a-InGaZnO (In:Ga:Zn = 1:3:6), Zn atom (neighbours O at 1.90 and 1.92 Å; H at 1.75 Å; nearest metal Zn at 2.69 Å; 1.54 Å from the defect) at an O vacancy holding one H (charge 0; as H on metal; the missing O was bonded to 1 Ga and 3 Zn; nearest metals Zn at 1.5 Å, Zn at 1.9 Å, Zn at 2.3 Å, Ga at 2.5 Å and In at 3.6 Å); DFT (r2SCAN) (remark: not checked against measurements; a learned potential made the glass; it may ionize in a larger cell; the isotropic part lacks core polarization; this form is never the stable one in HSE06); isotropic ⁶⁷Zn hyperfine coupling constant 250 MHz; ⁶⁷Zn hyperfine principal value (smallest in magnitude) 237 MHz; intermediate-magnitude ⁶⁷Zn A-tensor principal component 240 MHz; ⁶⁷Zn hyperfine principal value (largest in magnitude) 273 MHz